DFT results

When C₂H₁₂MoN₆O₄ in P2₁/m is calculated with r²SCAN+rVV10, the m_e* is 16.00 mₑ.